Q: What does HSE06 give for Mo6AlGe (space group Pm-3, #200)?
A: The cell volume per atom is 14.9 Å³ per atom.

Task: estimate the HSE06 result for GaAl3N2Bi2 (space group Cmm2, #35).
Answer: N(E) within ~0.2 eV of E_F 0.191 states/eV per atom

Task: estimate the r2SCAN result for Mg5Y (space group P4/mmm).
Answer: product of resistivity and electron mean free path along the c direction 22.36 10⁻¹⁶ Ω m²

Task: estimate the SevenNet-l3i5 (machine-learned potential) result for W3Cr (space group Cmmm, #65).
Answer: cell volume per atom 15.2 Å³ per atom

Task: estimate the DD-r2SCANH result for Ag3AsS4 (space group I-42m).
Answer: calculated VBM–CBM gap 1.56 eV

Task: estimate the r2SCAN result for LaScSi (space group I4/mmm).
Answer: formation energy -0.69 eV atom⁻¹

Task: estimate the WC result for Ti3MoRu2 (space group Cmmm).
Answer: N(E) within ~0.2 eV of E_F 0.771 states/eV per atom

Task: estimate the HSE06 result for Co2Sn3Ge (space group Pn-3m).
Answer: formation energy 0.14 eV atom⁻¹